Computed values

Heusler ScPd2Pb was studied in r2SCAN meta-GGA, where its volume equals 18 Å³/atom.

A (321) slab of A15 Zr3Au was studied in r2SCAN meta-GGA, where its surface energy equals 1.9 J/m2.

Within BEEF-vdW, on RPBE's structures, a (130) slab of Sr3Ni6Sb4As2 (#71) (slab: large) is found to have an adsorption energy of C by BEEF-vdW of 2.62 eV.

Cu2CdGeTe4 (#121) was studied in DFT (PBEsol), where its shear modulus equals 21 GPa and its Young's modulus equals 57 GPa.

Within r2SCAN meta-GGA, a (112) slab of CuO (#131) is found to have a surface energy of 1.2 J/m2.

Hf4Ru5In (#166) was studied in r2SCAN meta-GGA, where its volume equals 17 Å³/atom.

Ti7NbV16O32 (#121) was studied in r2SCAN+U, where its volume equals 11 Å³/atom.

Within r2SCAN meta-GGA, a (001) slab of Ni3Sn (#59) (no spin) is found to have a work function of 4.7 eV.